SrNiN3 (C2/m) by r²SCAN => hole mass (along a) 1.9 m_e, hole mass (along b) 12 m_e
ErHfMo$_{6}$O$_{24}$Rb$_{5}$ (R$\bar{3}$c) by r²SCAN => hole mass (in the ab plane) 33 m_e, hole mass (along c) 5.7 m_e
Y2Si9B36C (Cm) by r²SCAN => hole mass (at 7° from a) 0.69 m_e, hole mass (along b) 0.92 m_e, hole mass (at 7° from the normal to the ab plane) 1.0 m_e
AgCmSe$_{2}$ (P$\bar{4}$2$_{1}$m) by r²SCAN+rVV10 => hole mass (in the ab plane) 0.72 m_e, hole mass (along c) 0.60 m_e
GeNp$_{3}$S$_{8}$Tl$_{3}$ (R$\bar{3}$m) by r²SCAN+rVV10 => hole mass (in the ab plane) 4.0 m_e, hole mass (along c) 24 m_e
CeFO (P4/nmm) by r²SCAN+U => hole mass (in the ab plane) 14 m_e
NaBiSi2O6 (C2/c) by r²SCAN => hole mass (along c) 2.6 m_e, hole mass (normal to the bc plane) 6.0 m_e, hole mass (along b) 8.2 m_e
CsF$_{4}$Lu (Cmcm) by r²SCAN => hole mass (along a) 27 m_e, hole mass (along c) 38 m_e
Br$_{9}$Nb$_{2}$Rb$_{3}$ (P6$_{3}$/mmc) by r²SCAN+rVV10 => hole mass (in the ab plane) 2.1 m_e
Br$_{3}$NbO (P$\bar{4}$2$_{1}$m) by r²SCAN+rVV10 => hole mass (along c) 0.83 m_e
Cl$_{6}$CoRbSb (P312) by r²SCAN+U+rVV10 => hole mass (in the ab plane) 8.4 m_e
C$_{12}$H$_{34}$N$_{2}$Nd$_{2}$O$_{26}$P$_{4}$ (P$\bar{1}$) by r²SCAN+rVV10 => hole mass (along [011]) 22 m_e
KPo$_{2}$Sb (C2/c) by r²SCAN+rVV10 => hole mass (at 11° from the normal to the ab plane) 0.45 m_e, hole mass (at 11° from a) 0.86 m_e, hole mass (along b) 6.3 m_e
F$_{7}$RaTa (P2$_{1}$/m) by r²SCAN => hole mass (at 20° from [10−1]) 8.7 m_e, hole mass (along b) 13 m_e, hole mass (along [101]) 14 m_e
N$_{2}$SeTe$_{2}$Y$_{4}$ (C2/m) by r²SCAN => hole mass (along b) 0.15 m_e, hole mass (along c) 1.0 m_e, hole mass (normal to the bc plane) 1.8 m_e
F$_{4}$LiV (P2/c) by r²SCAN+U => hole mass (at 17° from c) 22 m_e